Simulation summary

[r2SCAN+rVV10] AgScSe2 (10-10) [P-3m1]/Na2Se (110) [Fm-3m]: interfacial work of separation = 0.78 J m-2, shortest interatomic distance across the interface = 2.72 angstrom, interface dipole Δ = 1.75 eV
[r2SCAN+rVV10 with HSE06 band edges] film of YNi2 (100) [Fd-3m] on HfO2 (001) [P4_2/nmc] (remark: this method failed a lab check: a barrier's change between two metals on one substrate): Schottky barrier Φn = 1.50 eV, Schottky barrier Φp = 4.81 eV